Simulation summary

## monoclinic GaAl₃PSb₂As [Pm]
r2SCAN meta-GGA results
V/N: 25 Å3/atom

## GeSb2Se2Te2 [R3m], sheet, 2 layers
vdW-DF-C09 results
remark: doubtful
ionization potential: 4.8 eV